{"formula": "polar orthorhombic (Pca21) ZrO2 with Be on 3.12% of the cation sites and compensating vacancies on 1.56% of the O sites", "case": "(111) film at -2% biaxial strain, one quasi-random Zr31BeO63 cell, uniform polarization reversal through the tetragonal structure", "xc": "DFT-r2SCAN", "remark": "the same calculation in r2SCAN+rVV10 missed its lab check; real films switch at far lower fields", "Ec,int from the path's maximum slope, forward direction [MV/cm]": 14.9, "Ec (intrinsic, max. path slope, backward) [MV/cm]": 10.6}
{"formula": "wurtzite Al0.75Sc0.25N with Mg on 8.33% of the cation sites and Ti on 8.33% of the cation sites", "case": "stress-free, one quasi-random Al28Sc12Ti4Mg4N48 cell, uniform polarization reversal through the layered hexagonal structure", "xc": "DFT (LDA)", "remark": "the same calculation in r2SCAN+rVV10 missed its lab check; real films switch at far lower fields", "Ec,int from the path's maximum slope, forward direction [MV/cm]": 5.1, "Ec (intrinsic, max. path slope, backward) [MV/cm]": 4.0}